First-principles data

[rev-vdW-DF2] COOH adsorbed on the Si-terminated (10-11) surface of hexagonal MoSi2 (remark: the surface itself rearranges): nearest surface Si distance from adsorbate O = 1.73 Å, nearest surface Mo distance from adsorbate C = 2.19 Å, max. O-C bond length (adsorbate) = 1.33 Å, O-H bond length of the adsorbed species = 0.98 Å
[vdW-DF2] trifluoroacetylacetone (enol) adsorbed on bare CoSi2(111), ending in a Si-Co-Si trilayer, 0.91 intact molecules per nm² (remark: distant slab atoms move, so it may depend on the cell's size): minimum O-Si distance between adsorbate O and surface Si = 1.74 Å
[rev-vdW-DF2] O2 adsorbed on the Co/Si termination of CoSi(100) (remark: some starts fell apart, so it may be short-lived): nearest surface Si distance from adsorbate O = 1.71 Å, nearest surface Co distance from adsorbate O = 1.79 Å, d_O–O of the adsorbed species = 1.47 Å
[r2SCAN+rVV10] tBuCOOH adsorbed on dried amorphous SiO2, with strained, exposed Si and 1.4 free OH per nm², 0.69 intact molecules per nm² (remark: one small patch, and a learned potential made the glass; the surface is metastable, as it has a lower form; at best metastable, as a reacted form is lower in r2SCAN+rVV10): minimum O-Si distance between adsorbate O and surface Si = 1.78 Å, closest H···O hydrogen-bonding contact from adsorbate O-H to the acceptor O = 1.39 Å, largest change in oxygen-hydrogen bond length on adsorption = 0.104 Å, largest change in carbon-oxygen bond length on adsorption = -0.072 Å, largest Δr(C–C) upon adsorption = 0.023 Å
[vdW-DF2] AlMe2(OiPr) adsorbed on bare NiSi(010), in the setting Pnma, whose b is the shortest axis, 0.44 intact molecules per nm² (remark: the thin slab distorts; the surface is metastable, as it has a lower form; at best metastable, as a reacted form is lower in r2SCAN+rVV10): minimum O-Si distance between adsorbate O and surface Si = 1.79 Å
[rev-vdW-DF2] SiClOC(CH3)(CHC(CH3)(O)) adsorbed on Si-terminated MnP-type RhSi(011) (axes b < a < c): nearest surface Si distance from adsorbate O = 1.70 Å, nearest surface Si distance from adsorbate C = 1.96 Å, nearest surface Rh distance from adsorbate Si = 2.31 Å, longest carbon-carbon bond length in the adsorbate = 1.52 Å, max. C-O bond length (adsorbate) = 1.45 Å, O-Si bond length of the adsorbed species = 1.65 Å
[r2SCAN+rVV10] O2/H/Si0.5Ge0.5(100)-(2×1) with 1 ML H, i.e. one H per surface dimer atom, 0.82 intact molecules per nm² (remark: one random arrangement of the alloy; at best metastable, as a reacted form is lower in r2SCAN+rVV10; a bond of the surface opens): minimum O-Si distance between adsorbate O and surface Si = 1.70 Å, largest Δr(O–O) upon adsorption = 0.304 Å
[rev-vdW-DF2] CO2 surface species on an WSi2(112) slab (tetragonal, Si-terminated): nearest surface Si distance from adsorbate O = 1.80 Å, nearest surface W distance from adsorbate C = 2.14 Å, nearest surface Si distance from adsorbate C = 2.33 Å, max. O-C bond length (adsorbate) = 1.34 Å
[rev-vdW-DF2] OH adsorbed on Si-terminated C54-TiSi2(111): nearest surface Si distance from adsorbate O = 1.73 Å, nearest surface Ti distance from adsorbate O = 2.26 Å, O-H bond length of the adsorbed species = 0.98 Å
[r2SCAN+rVV10] H2O/Si(111)-(2×2) adatom/rest-atom reconstruction (bare), 0.65 intact molecules per nm²: minimum O-Si distance between adsorbate O and surface Si = 2.41 Å, largest change in oxygen-hydrogen bond length on adsorption = 0.020 Å